First-principles data

Calculations on an ordered monolayer of the aminosilane C22H49NSi (O-H* + R-SiMe2(NMe2) → O-SiMe2R* + HNMe2, R = octadecyl) on monoclinic HfO2(-111), hydroxylated with 2.3 singly coordinated (terminal) OH and 2.3 bridging OH per nm² (2.29 molecules per square nanometre, with 1 in the computational cell) with rev-vdW-DF2 (remark: this kind of calculation missed its lab check; such tilts were far too large) yield a tilt of the tails from the surface normal of 66 degrees.